First-principles data

compound  symmetry  case  functional  remark  result
a free-standing (111) film of 5 cation layers cut from cubic (Fm-3m) ZrO2  -  bare, held to its symmetry  r2SCAN+rVV10  not checked against measurements; keeps its phase only while its symmetry is held; the k-mesh can miss a band edge  electron affinity (from the bulk band edge, mean of both faces) 3.31 eV
cubic aluminium  Fm-3m, no. 225  isolated [111] wire in vacuum, 0.95 nm in diameter,, 31-atom repeat unit, axial transport at 300 K  r²SCAN  not checked against measurements  ballistic conductance (Fermi level shifted by -0.2 eV) 6.60 G₀; ballistic conductance (Fermi level shifted by -0.1 eV) 6.30 G₀; ballistic conductance (Fermi level shifted by +0.1 eV) 9.74 G₀; ballistic conductance (Fermi level shifted by +0.2 eV) 8.69 G₀
quartz-type germanium oxide  -  Ta interstitial defect  r2SCAN with HSE06 band edges  a lower state may be missing; a further charge may be stable  highest stable charge 5 e
phenol adsorbed on hydroxylated α-Al2O3(0001), with 15.3 bridging OH per nm²  -  molecular adsorption, coverage 0.73 nm⁻²  HSE06-D3//r2SCAN+rVV10  not checked against measurements  adsorption energy (negative if bound) -0.99 eV
gas-phase electron-impact dissociative ionization TeBr + e⁻ → Te⁺ + Br + 2e⁻  -  -  CCSD(T)//ωB97X-D3(BJ)  not checked against measurements  thermochemical threshold energy at 0 K 10.98 eV
cubic copper  Fm-3m, no. 225  substitutional-interstitial Ta-B pair (Ta on the Cu site), supercell with 108 lattice sites  r²SCAN  not checked against measurements; the lone B has another site of nearly the same energy; only an order of magnitude, with no vibrational entropy  log10 of the equilibrium pairing constant (the pairs' concentration over the product of the lone atoms', all per host atom, in dilute solution at 100 °C) 6.9; log10 of the equilibrium pairing constant (the pairs' concentration over the product of the lone atoms', all per host atom, in dilute solution at 400 °C) 4.2
COS on partially silylated alpha-cristobalite SiO<sub>2</sub>(101) with 2.4 OSiMe3 and 2.4 OH per nm²  -  molecular adsorption, coverage 0.61 nm⁻²  r2SCAN+rVV10  one of several forms of this termination; at best metastable, as a reacted form is lower in r2SCAN+rVV10  deformation energy of the surface 0.02 eV; deformation energy of the adsorbate 0.00 eV; interaction energy of the deformed adsorbate and surface -0.36 eV; nonlocal dispersion term of the adsorption energy -0.23 eV; zero-point energy change on adsorption 0.01 eV; highest harmonic wavenumber of the adsorbate 2096 cm-1
substitutional O atom in the top layer of Ru(0001)  -  off-site relaxation of O  r2SCAN+rVV10 on rescaled rev-vdW-DF2 geometries  the same calculation in rev-vdW-DF2 missed its lab check on pure metals  substitution energy (O taken from gaseous H2O minus H2, Ru returned to solid Ru) 1.02 eV; segregation energy (from the like site 4.2 Å deep, negative if this site is favored) -2.83 eV
surface reaction Ir(CH<sub>2</sub>CHCH<sub>2</sub>)<sub>2</sub>(a) → Ir(CH<sub>2</sub>CHCH<sub>2</sub>)(a) + CH<sub>2</sub>CHCH<sub>2</sub>(a) over Si-terminated IrSi(011) (axes b < a < c)  -  -  rev-vdW-DF2  the barrier may be too low, as DFT didn't follow the whole path  Ir-C distance in the transition state (breaking bond) 2.81 Å; magnitude of the transition state's imaginary frequency (rigid slab) 64 cm-1; net Bader charge on the adsorbate in the transition state -0.75 e; zero-point correction to the forward barrier -0.04 eV
zinc-blende SiGe  -  Hg atom occupying a Si lattice site, atomically ordered alloy, global-minimum geometry for each charge state q  HSE06  not checked against measurements  change in formation energy at a hydrostatic volume change of -1.5% (charge -2, Fermi level at the valence band top) 93 meV; change in formation energy at a hydrostatic volume change of +1.5% (charge -2, Fermi level at the valence band top) -93 meV; change in formation energy at -2% biaxial strain in the (001) plane in the most favourable orientation (charge -2, Fermi level at the valence band top) -49 meV; change in formation energy at +2% biaxial strain in the (001) plane in the most favourable orientation (charge -2, Fermi level at the valence band top) -518 meV; change in formation energy at -1% strain under uniaxial stress along [110] in the most favourable orientation (charge -2, Fermi level at the valence band top) -105 meV; change in formation energy at +1% strain under uniaxial stress along [110] in the most favourable orientation (charge -2, Fermi level at the valence band top) -123 meV
Mo(CO)₆-treated amorphous TiO₂ (4.1 OH/nm², Mo(CO)₅ adsorbed, CO released)  -  reaction Mo(CO)5* + H2 → Mo(CO)5(H2) (which leaves the surface), in-plane cell area 1.46 nm², pressure of the gas 10 Pa  transition-state theory on rev-vdW-DF2//r2SCAN+rVV10  not checked against measurements; one patch of a glass that a learned potential made  log10 of the net rate per site in s⁻¹, ignoring competing reactions (150 °C) -4.5; log10 of the net rate per site in s⁻¹, ignoring competing reactions (250 °C) -2.9; log10 of the net rate per site in s⁻¹, ignoring competing reactions (350 °C) -1.8; log10 of the net rate per site in s⁻¹, ignoring competing reactions (450 °C) -0.9
gaseous tris(acetylacetonato)indium (In(acac)3)  -  C atom (bonded to O and 2 C; one of 6 alike), single molecule in vacuum  r2SCAN+rVV10  -  bond length C-O 1.27 Å; shortest bond length C-C 1.40 Å; longest bond length C-C 1.50 Å
amorphous InGaZnO4 (cooled at 3 K/ps)  -  O atom (bonded to 1 In, 1 Ga and 1 Zn at 1.79 to 2.15 Å), defect-free, quenched sample 5  r²SCAN  such values missed their lab check; a learned potential made the glass  quadrupole coupling C_Q of ¹⁷O 5.48 MHz; field-gradient asymmetry η 0.07
dissociative electron ionisation of an isolated AlCl(OH₂) molecule giving neutral Al(OH₂), Cl⁺ and 2 outgoing electrons  -  -  r2SCAN-D4//ωB97X-D3(BJ)  not checked against measurements; a structure keeps a stray imaginary mode  thermochemical threshold energy at 0 K 18.15 eV
gas-phase dissociation HfCpF2⁺ → HfCpF + F⁺  -  -  ωB97M-V//ωB97X-D3(BJ)  not checked against measurements; spin-contaminated  dissociation energy at 0 K 17.43 eV
antipolar orthorhombic (Pbca) ZrO2 with Gd on 6.25% of the cation sites and F on 3.12% of the anion sites  -  stress-free, one quasi-random Zr30Gd2O62F2 cell  LDA  not checked against measurements  shortest edge of the pseudocubic cell 5.008 Å; middle edge of the pseudocubic cell 5.060 Å; longest edge of the pseudocubic cell 5.229 Å